We ran r2SCAN on orthorhombic aluminium chromate (space group Pbcn) and found that its formation energy from the elements is -2.21 eV atom⁻¹.